Computed values

A substitutional Nb impurity at the vanadium site (Nb(V)) in VMoS₄ (space group #187) (1 in 4) was studied in LDA, where its density of states N(E) averaged over approximately EF ± 0.4 eV equals 0.385 states/eV per atom, its spin polarization ratio near the Fermi energy equals -4.47 %, its total magnetic moment per cell equals 1.008 μB and its largest local spin magnetic moment μ_spin equals 0.277 μB. A slab model of the (110) surface of CoSi₂ (cobalt disilicide) (about 9 Å thick) was studied in r²SCAN, where its E_vac − EF equals 4.94 eV. Within LDA, As₂Se₃ (arsenic triselenide) (space group #12) is found to have an electron effective mass m* of 0.20 m₀. Measurements on As2Se3 (phase not stated) find an electron mass of 0.36 m_e. The (11-20) surface of GaAlSb2 (space group R3m) (8.7 Å film) was studied in revPBE+D3(BJ), where its ionisation energy equals 4.47 eV. Within MACE-MPA-0 (machine-learned potential), a neutral Au vacancy defect (Vac(Au)) in Sn₂CuAuNi₄ (space group #166) (32-atom cell, from the pure elements) is found to have an energy of formation of 0.77 eV. Within PBE, a (001)-oriented surface of LaAsO₃ (space group #11) (6.1 Å film) is found to have a surface energy per unit area of 0.37 J/m2. MnZnTe₂ (space group #149) was studied in PBE (remark: not the ground state), where its atomic volume equals 24.1 Å³ per atom. Within PBEsol, ordered Co₂Si₀.₅Ge₀.₅ (space group #26) is found to have a density of states N(E) averaged over approximately EF ± 0.4 eV of 1.023 states/eV per atom, a spin polarization ratio near the Fermi energy of -9.34 % and a largest local spin magnetic moment μ_spin of 0.392 μB. ordered In₀.₅Al₀.₅As₀.₅Sb₀.₅ (space group #156) was studied in PBEsol, where its lattice constant a equals 4.318 Å, its unit cell dimension c equals 7.083 Å, its calculated density equals 4.915 g/cm3, its mean nearest-neighbour distance equals 2.558 Å and its smallest interatomic separation equals 2.466 Å. A substitutional H impurity at the O site (H(O)) in magnesite (magnesium carbonate) (space group #167) (1 in 18) was studied in HSE06@PBE, where its computed widest band gap in the vicinity of the Fermi level equals 4.632 eV, its computed E_gap (HOMO-LUMO) equals 2.240 eV, its total magnetic moment per cell equals 1 μB and its largest local spin magnetic moment μ_spin equals 0.231 μB. A substitutional Lu impurity at the Zr site (Lu(Zr)) in reidite (zirconium silicate) (1 in 4) was studied in PBEsol, where its total magnetic moment per cell equals 0.964 μB and its largest local spin magnetic moment μ_spin equals 0.084 μB. A (111)-oriented surface of cubic strontium fluoride (space group #225) (10.1 Å film) was studied in PBEsol, where its ionisation energy equals 7.71 eV. Experimentally, SrF2 (Fm-3m) has an ionisation energy of 10.96 eV (printed as work function, Fermi energy plus half the gap).